First-principles data

[r2SCAN] Ni2GeSi [No. 11], hydrogen interstitial (H_i): binding energy of one added H atom = -1.02 eV, volume that one added H atom takes up = 3.7 Å³, change of the cell's net moment with one H atom added = 0.00 μB
[r2SCAN+rVV10] CaIn2Bi [No. 123], hydrogen interstitial (H_i): binding energy of one added H atom = -0.50 eV, volume that one added H atom takes up = 5.8 Å³, change of the cell's net moment with one H atom added = 0.00 μB
[r2SCAN] Pd13B2 [No. 2], hydrogen interstitial (H_i): binding energy of one added H atom = 0.27 eV, volume that one added H atom takes up = 4.0 Å³, change of the cell's net moment with one H atom added = 0.00 μB
[r2SCAN] Ti3N2 [No. 167], hydrogen interstitial (H_i): binding energy of one added H atom = 0.61 eV, volume that one added H atom takes up = 0.4 Å³, change of the cell's net moment with one H atom added = 0.00 μB
[r2SCAN] MgIn2SnAs4 [No. 121], hydrogen interstitial (H_i): binding energy of one added H atom = -1.49 eV, volume that one added H atom takes up = 21.7 Å³
[revTPSS] Sc5TiN6 [C2/m], interstitial H: binding energy of one added H atom = -1.66 eV, volume that one added H atom takes up = 3.7 Å³, change of the cell's net moment with one H atom added = 0.00 μB
[r2SCAN] α-NiS [No. 194], hydrogen interstitial (H_i): binding energy of one added H atom = -1.45 eV, volume that one added H atom takes up = 5.6 Å³, change of the cell's net moment with one H atom added = 1 μB
[PBEsol] rhodarsenide (Rh2As), hydrogen interstitial (H_i): binding energy of one added H atom = -0.40 eV, volume that one added H atom takes up = 4.7 Å³, change of the cell's net moment with one H atom added = 0.00 μB
[r2SCAN] Tb2RuGe2 [No. 12], hydrogen interstitial (H_i) (remark: 4f moments left out): binding energy of one added H atom = 0.90 eV, volume that one added H atom takes up = 0.4 Å³, change of the cell's net moment with one H atom added = 0.00 μB
[r2SCAN] Gd2PdGe2 [C2/m], interstitial H: binding energy of one added H atom = 0.72 eV, volume that one added H atom takes up = 0.3 Å³, change of the cell's net moment with one H atom added = 0.79 μB
[r2SCAN+rVV10] Y5SnTe5 [No. 12], hydrogen interstitial (H_i): binding energy of one added H atom = -0.41 eV, volume that one added H atom takes up = 6.1 Å³, change of the cell's net moment with one H atom added = 0.00 μB
[r2SCAN] Zr3GeSi [No. 65], hydrogen interstitial (H_i): binding energy of one added H atom = 0.91 eV, volume that one added H atom takes up = 1.1 Å³, change of the cell's net moment with one H atom added = 0.00 μB
[r2SCAN] C14 Laves phase BaMg2, hydrogen interstitial (H_i): binding energy of one added H atom = 0.39 eV, volume that one added H atom takes up = 0.6 Å³, change of the cell's net moment with one H atom added = 0.00 μB
[r2SCAN] EuNiIn5 [P4/mmm], interstitial H: binding energy of one added H atom = -0.53 eV, volume that one added H atom takes up = 5.6 Å³, change of the cell's net moment with one H atom added = 0.00 μB
[r2SCAN] NdPdZn [P-62m], interstitial H (remark: 4f moments left out): binding energy of one added H atom = 0.14 eV, volume that one added H atom takes up = 4.3 Å³, change of the cell's net moment with one H atom added = 0.00 μB
[r2SCAN+rVV10] Ge2AsTe6 [C2/c], interstitial H: binding energy of one added H atom = -0.46 eV, volume that one added H atom takes up = 22.5 Å³, change of the cell's net moment with one H atom added = 0.00 μB